Simulation summary

Task: estimate the DFT (PBE) result for TiSnAs₂S₂ [Imm2].
Answer: energy of formation -0.42 eV per atom

Task: estimate the PET-OMat-S (machine-learned potential) result for PtNi₅Al₂ [R3̄m].
Answer: energy of formation -0.41 eV per atom